Computed values

ordered HgSe0.5Te0.5 (space group P3m1, no. 156) by SevenNet-0 (machine-learned potential) => lowest zone-center optical phonon frequency (negative if imaginary) 17.79 1/cm